Calculated properties

According to PBEsol with a finer k-mesh on r2SCAN+rVV10 geometries, a shorted capacitor of polar (Pca21) Hf0.5Zr0.5O2 (001) between W(110) electrodes (8 cation planes thick, ordered alloy, bcc W strained to fit the film, abrupt single-domain model, polarization counted from cubic fluorite, with Hf in place of all the outermost cations at its top interface, polarized away from the top interface) (remark: the same calculation in HSE06 missed its lab check) has a φBn at the interface where P points from the electrode into the film of 1.25 eV, an n-type SBH (polarization into the interface) of 1.78 eV, a p-type SBH (polarization away from the interface) of 2.80 eV and a hole Schottky barrier height with polarization pointing toward the interface of 2.27 eV.
According to r2SCAN on HSE06 geometries, Pt at the Al position (Pt_Al) in sapphire (Al₂O₃) (charge +2, spin 1/2, about C1 symmetry, nucleus: O with 3 Al at 1.89 to 2.18 Å and 1 Pt at 1.90 Å, 1.9 Å from the atom with the most spin) has a nuclear quadrupole coupling constant of ¹⁷O of 5.39 MHz and an atomic spin population (Voronoi partitioning) of 0.267 electrons.
At the PBEsol on r2SCAN geometries level, Mg migration by the vacancy mechanism in Ni2Al3 (P-3m1) (on Al's site, paired with a vacancy of Al, rich limits set by the pure elements or spontaneous vacancies, ignoring other compounds) (remark: the same calculation in r2SCAN missed its lab check; an upper bound; diffusion in real samples may be far faster) shows an activation energy of diffusion with equilibrium vacancies, Ni-rich of 2.69 eV and an activation energy of diffusion with equilibrium vacancies, Al-rich of 3.72 eV.
At the r²SCAN level, an O atom (bonded to 1 In, 1 Ga and 1 Zn at 1.81 to 2.13 Å) in In-Ga-Zn oxide (amorphous, 1:1:4 metal atomic ratio) (melt-quench model no. 5, without defects) (remark: such values missed their lab check; a learned potential made the glass) shows an oxygen-17 quadrupolar coupling C_Q of 4.80 MHz and a ηQ of 0.39.
According to HSE06 + one-dimensional multiphonon theory, the La-vacancy pair (La_Zr–V_O) in HfZrO₄ (hafnium zirconium oxide) (Pc, #7) (on the O sublattice with 1 Hf and 2 Zr neighbours, average bond length 2.11 Å, total magnetization 1 μB for q = 0 and 0 μB for q = -1) (remark: such values missed their lab check badly, and real capture can be far faster) has an electron capture cross section by direct multiphonon emission at room temperature for the defect in charge state 0 of 2e-15 cm², an electron capture cross section by direct multiphonon emission at 150 K for the defect in charge state 0 of 2.5e-15 cm², an electron capture cross section by direct multiphonon emission at 450 K for the defect in charge state 0 of 1.7e-15 cm², a direct multiphonon rate coefficient for electron capture at room temperature into the defect with initial charge q = 0 of 1.7e-08 cm³/s and an Ea of the electron capture cross section around 300 K, defect initially in charge state 0 of -0.01 eV.
According to r²SCAN, an unsupported 0.47-nm-thick nanosheet with (112) faces, made of Al-Hf compound Al₃Hf (I4/mmm, #139) (Al3Ti-type (D0₂₂), slab of 2 atomic layers) (remark: not checked against measurements) has a formation energy per atom relative to the parent bulk crystal at 0 K of 0.644 eV per atom and a (E − E_bulk)/A at 0 K (A the nominal surface area) of 1.43 J m-2.
At the r2SCAN+rVV10 level, a shorted capacitor of polar (Pca21) HfO2 (001) between Ti-ended TiN(111) electrodes (8 cation planes thick, rock-salt TiN strained to fit the film, abrupt single-domain model, polarization counted from cubic fluorite, with 1/2 O removed for each outermost cation at its top interface, polarized toward the top interface, at the interface that the polarization points toward) (remark: not checked against measurements; the film reconstructed here) shows an area-normalised count of contacts from film oxygen to electrode titanium of 11.5 per nm², a min. contact length (film O to electrode Ti) of 2.08 angstrom, a mean contact distance between the film's oxygen and the electrode's titanium atoms of 2.21 angstrom, an area-normalised count of contacts from film hafnium to electrode titanium of 28.0 per nm², a min. contact length (film Hf to electrode Ti) of 2.86 angstrom and a mean contact distance between the film's hafnium and the electrode's titanium atoms of 3.21 angstrom.
At the PBEsol on HSE06 geometries level, Au on Si's site next to Sb on Si's site in diamond cubic Si (Fd-3m) (charge -1, spin 1/2, about Cs symmetry, nucleus: Si with 3 Si at 2.32 to 2.37 Å and 1 Au at 2.37 Å, 2.37 Å from the atom with the most spin, mean of 2 alike) (remark: the isotropic part lacks core polarization) shows an isotropic HFCC of ²⁹Si of -69.3 MHz and an anisotropic ²⁹Si hyperfine constant b (A∥ = a + 2b) of -16.7 MHz.
At the RPBE//rev-vdW-DF2 level, TaCl₅ adsorbed on Cl-precovered (7.9 nm⁻²) Si-terminated TaSi₂(101̄2) (cell cross-section 1.53 nm^2) (remark: the same calculation in rev-vdW-DF2 missed its lab check on clean surfaces; the surface itself rearranges; the layer rearranges into a lower form than its reference; may include a further rebuilding of the surface; the clean surface was searched harder than the layer; it binds differently on the clean surface) shows a shift in adsorption energy vs. the clean surface (positive if weaker) of 0.29 eV.
At the r2SCAN ΔSCF on r2SCAN+rVV10 geometries level, a C atom (in C5MoO5; bonded to O and Mo, and to Pd of the surface; one of 3 alike) of reacted Mo(CO)6 (split into C5MoO5 (on Pd) and CO (on Pd)) on bare Pd(111) (coverage 0.95 per nm²) (remark: its lab check passed, but had no case like this; other products may be lower) shows a C 1s binding energy (referenced to the Fermi level, calibrated to one measured line) of 285.34 eV.
According to binary-encounter-Bethe (BEB) theory on G0W0 levels//ωB97X-D3(BJ), gaseous AlMe(SMe) (name: (methanethiolato)(methyl)aluminium) (remark: not checked against measurements) has a total ionisation cross section σ_ion for 50 eV electrons of 14.2 Å², a total ionisation cross section σ_ion for 70 eV electrons of 14.3 Å², a total ionisation cross section σ_ion for 100 eV electrons of 13.3 Å², a total ionisation cross section σ_ion for 200 eV electrons of 9.92 Å², a total ionisation cross section σ_ion for 500 eV electrons of 5.55 Å² and a total ionisation cross section σ_ion for 1000 eV electrons of 3.30 Å².
At the r2SCAN+rVV10 level, the reaction SbH3(g) → SbH2* + H* (dissociative adsorption; SbH2 goes to the Ge adatom and H to the Ge rest atom) at an adatom and the nearest rest atom (bare Ge and bare Ge) on adatom-reconstructed clean Ge(111)-2×2 (periodic surface cell, 1.66 nm²) (remark: not checked against measurements) shows an E_ads before reaction (negative = bound) of -0.33 eV and a reaction energy relative to the separated reactants of -1.33 eV.
According to RPBE on rescaled PBEsol geometries, an unsupported 0.52-nm-thick nanosheet with (100) faces, made of Ni (Fm3̄m, #225) (3-atomic-layer-thick film) has a DOS at EF of 1.78 states/(eV atom).
According to r²SCAN, the Cl-Sc pair (Cl_O–Sc_Zr) in monoclinic ZrO₂ (minimum-energy configuration at every charge state) (remark: not checked against measurements) has a P_min (q = 0), lowest principal value of the elastic dipole tensor Pij (P > 0 for expansion) of -2.3 eV, an intermediate eigenvalue of the elastic dipole tensor in charge state 0 (positive for lattice expansion) of 7.1 eV and a maximum eigenvalue of the elastic dipole tensor Pij for q = 0 (positive = expansive) of 18.3 eV.
At the rev-vdW-DF2 level, the band of the symmetric C-H stretch of CH3 bonded to Ga (2 modes per cell) at the reacting site after the step GaMe3 → GaMe2* + Me* on uncovered (0001) face of ruthenium (supercell cross-section 1.0 nm²) (remark: not checked against measurements; the product may have lower forms) shows an IR band intensity per simulation cell (electric field along the surface normal) of 12 km/mol.
At the r²SCAN level, vacancy-mediated Co diffusion in Ru-Al compound Ru₂Al₃ (I4/mmm, #139) (replacing aluminum, with an aluminum-site vacancy as its partner) (remark: this method missed its lab check; an upper bound) shows a Q at fixed vacancy concentration of 0.91 eV.